Within DFT (PBEsol), a gallium substitutional on antimony in ScPd6Sb (P4/mmm, tetragonal) (1 in 4) is found to have a substitution energy E_sub of -0.34 eV.
KAuS3 (C2/c, monoclinic) was studied in DFT (PBEsol) (remark: without LO-TO splitting), where its highest Γ-point phonon frequency equals 410 cm^-1.
A zirconium substitutional on tantalum (site 2 of 3) in Ta3Nb3W2C4 (P3m1, trigonal) (1 in 12) was studied in SCAN+rVV10, where its density of electronic states g(E) within roughly 0.4 eV on either side of the Fermi level equals 0.365 states/eV per atom.
LiCdInTeSe2 (P1, triclinic) was studied in r2SCAN meta-GGA, where its incompressibility equals 34 GPa.